Calculations on the Va_{Zn}-N_{O} associate in B4 zinc oxide (spin-polarized, total moment 1 μB at charge state 0 and 2 μB at charge state -1, not the lowest-energy structure but a metastable one at charge state 0) with hybrid DFT (HSE06) (remark: one charge is never the lowest (negative U); may be a broken-symmetry spin state; such barriers missed their lab check, and real ones can be far lower) yield a Marcus barrier for hole capture in charge state -1 of 0.00 eV.